DFT results

compound & symmetry & system & functional & remark & axial hyperfine parameter b of ⁹¹Zr (defined by A∥ = a + 2b) [MHz] \\
\hline
monoclinic zirconia & P21/c, monoclinic & niobium–lanthanum defect pair (Nb_Zr–La_Zr), charge +1, spin 1/2, about C1 symmetry, nucleus: Zr with 7 O at 2.03 to 2.51 Å, 2.51 Å from the atom with the most spin & r2SCAN on HSE06 geometries & a lower, rearranged state exists; the isotropic part lacks core polarization; in a test radical the isotropic part was over 25% off the all-electron value & 0.70 \\